{"compound": "amorphous InGaZnO4 of low density (4.75 g/cm³)", "system": "In atom (neighbours O at 2.01, 2.05, 2.06 and 2.06 Å; nearest metal Ga at 3.16 Å; 3.16 Å from the defect) at an O vacancy (charge +1; the missing O was bonded to 1 In and 1 Ga; nearest metals Ga at 1.9 Å, In at 1.9 Å, In at 3.2 Å, Zn at 3.5 Å and Zn at 3.9 Å)", "method": "LAK on r2SCAN geometries", "remark": "a learned potential made the glass; this form is never the stable one in HSE06", "atomic s spin population ρs in the PAW sphere [electrons]": -0.001, "p-electron spin moment of the atom within its PAW sphere [electrons]": -0.001, "d-orbital spin population in the atom's PAW sphere [electrons]": 0.000}